delta′-NbN (space group P63/mmc), +0.75% uniaxial strain along [1-100] / HISS / density of states within about 0.2 eV of the Fermi level 0.114 states/eV per atom / energy relative to the unstrained cell 1.140 meV/atom / uniaxial stress, positive in tension 4.633 GPa